Pb3SiGe4 [P-43m] | PBEsol | density of states within about 0.4 eV of the Fermi energy: 0.154 states/eV per atom
rock-salt TaC [#225], C_i^× defect, periodic cell with 32 atoms | PBEsol | density of states within about 0.4 eV of the Fermi energy: 0.292 states/eV per atom
CuPt-ordered In2AsSb [R3m], Te substituting for Sb, 1 in 7 | PBEsol | density of states within about 0.4 eV of the Fermi energy: 0.116 states/eV per atom
WNbS2Se2 [#156], Ta_W defect, 1 of 4 replaced | GFN1-xTB (tight binding) | density of states within about 0.4 eV of the Fermi energy: 0.690 states/eV per atom
WTaSe4 [#187], Va_Se^× defect (next to 3 Ta), periodic cell with 24 atoms | optB88-vdW (remark: doubtful) | density of states within about 0.4 eV of the Fermi energy: 0.342 states/eV per atom
ScZnSi [P-6m2], Ti substituting for Sc, 25% Ti | LDA | density of states within about 0.4 eV of the Fermi energy: 0.438 states/eV per atom
ZrN [#194] | WC | density of states within about 0.4 eV of the Fermi energy: 0.299 states/eV per atom
Sn2GeTe2Se4, sheet | PBE+D3(BJ) | density of states within about 0.4 eV of the Fermi energy: 0.325 states/eV per atom
FeLiP [#129], Mo_Fe defect, 1 of 8 replaced | PBEsol | density of states within about 0.4 eV of the Fermi energy: 0.581 states/eV per atom | spin polarization near the Fermi level: -13.03 % | total magnetization of the cell: 1.988 Bohr magnetons | maximum atom-resolved spin moment: 0.436 Bohr magnetons
Na2AuSn [F-43m], neutral Au-on-Na antisite (next to 4 Na and 4 Sn), 32-atom cell | r2SCAN | density of states within about 0.4 eV of the Fermi energy: 0.303 states/eV per atom
LaRh3B [Pm-3m], O substituting for B, 25% O | r2SCAN (remark: doubtful) | density of states within about 0.4 eV of the Fermi energy: 0.662 states/eV per atom
Mo2WNbSe8 [#187], Va_Se^× defect (site 3 of 4), periodic cell with 36 atoms | rev-vdW-DF2 | density of states within about 0.4 eV of the Fermi energy: 0.299 states/eV per atom
NbRu2TiO8 [#35], Nb_Ru^× defect (site 1 of 2), periodic cell with 24 atoms | PBEsol | density of states within about 0.4 eV of the Fermi energy: 0.300 states/eV per atom
W3Nb5C8 [#139] | LAK | density of states within about 0.4 eV of the Fermi energy: 0.382 states/eV per atom
B2 RhFe | PBE (remark: doubtful) | density of states within about 0.4 eV of the Fermi energy: 0.876 states/eV per atom | spin polarization near the Fermi level: -70.13 %
B2 WTa | PBE | density of states within about 0.4 eV of the Fermi energy: 0.717 states/eV per atom
Co2NiSi6 [C2/m] | optB88-vdW | density of states within about 0.4 eV of the Fermi energy: 0.249 states/eV per atom
Ba5Si3 [#130], Va_Si^× defect (next to 1 Si), periodic cell with 32 atoms | r2SCAN | density of states within about 0.4 eV of the Fermi energy: 0.528 states/eV per atom
ordered Zr0.5Ti0.5Si2 [#11], Sc_Zr defect, 1 of 4 replaced | PBE | density of states within about 0.4 eV of the Fermi energy: 0.251 states/eV per atom
Al12WNbTa2 [#47], Cd_Al defect (site 1 of 6), 1 of 24 replaced | r²SCAN+SOC | density of states within about 0.4 eV of the Fermi energy: 0.162 states/eV per atom
Sn4S5TeSe2 [#8], Va_S^× defect (site 4 of 4), periodic cell with 24 atoms | r2SCAN | density of states within about 0.4 eV of the Fermi energy: 0.104 states/eV per atom
NiFeB2 [#119], Cu_Ni defect, dopant: Cu, 25% | LDA | density of states within about 0.4 eV of the Fermi energy: 0.554 states/eV per atom | spin polarization near the Fermi level: -19.92 % | total magnetization of the cell: 1.574 Bohr magnetons | maximum atom-resolved spin moment: 0.501 Bohr magnetons
GeSi7 [R3] | vdW-DF | density of states within about 0.4 eV of the Fermi energy: 0.093 states/eV per atom
cubic Laves phase Al2Y, Lu_Y defect, 1 of 8 replaced | PBE (remark: doubtful) | density of states within about 0.4 eV of the Fermi energy: 0.502 states/eV per atom